DFT results

| formula | symmetry | functional | V/N [A^3/atom] |
|---|---|---|---|
| monoclinic MnSe₅Zn₄ | Cm, no. 8 | r²SCAN | 23.2 |